DFT results

1. Ba3Fe2O5 [Immm]: r2SCAN+U site magnetic moment (max.) 3.38 μ_B, μ$_{0M}$ 0.00 T, energy of the lowest non-ferromagnetic order relative to the ferromagnetic state -90 meV per magnetic atom
2. Ag$_2$PtI$_6$ [P-31m]: r2SCAN+D4 ionisation energy of a free-standing layer 5.82 eV, net magnetic moment per unit area of a freestanding monolayer 0 μB per nm², calculated difference between the minimum direct gap and the fundamental band gap of the freestanding monolayer 0.01 eV, calculated ΔE$_g$ (free-standing 1L − bulk) 0.26 eV, vacuum level difference across the freestanding monolayer 0.00 eV
3. Rb$_2$NaMnF$_6$ [I4/mmm]: r2SCAN (remark: the magnetic order is undecided) site magnetic moment (max.) 3.26 μ_B, μ$_{0M}$ 0.31 T, energy of the lowest non-ferromagnetic order relative to the ferromagnetic state 0.0 meV per magnetic atom
4. NaRhPtZn$_3$ [P6/mmm]: r2SCAN magnetization M 0.00 Bohr magnetons per atom